With r2SCAN+rVV10, we obtain for a shorted capacitor of polar (Pca21) Hf0.5Zr0.5O2 (001) between Ta-ended TaN(111) electrodes (8 cation planes thick, ordered alloy, rock-salt TaN strained to fit the film, abrupt single-domain model, polarization counted from cubic fluorite, with 1/2 O added and 1/2 H added for each outermost cation at its top interface, polarized toward the top interface, at the interface that the polarization points toward) (remark: not checked against measurements; an electrode reconstructed) a number of contacts from film Zr to electrode Ta, normalized by interface area of 13.9 per nm², a minimum d(Zr–Ta) across the interface (film Zr, electrode Ta) of 3.12 angstrom, a mean separation of film Zr and electrode Ta atoms in contact across the interface of 3.41 angstrom, a number of contacts from film Hf to electrode Ta, normalized by interface area of 11.4 per nm², a minimum d(Hf–Ta) across the interface (film Hf, electrode Ta) of 3.13 angstrom and a mean separation of film Hf and electrode Ta atoms in contact across the interface of 3.33 angstrom.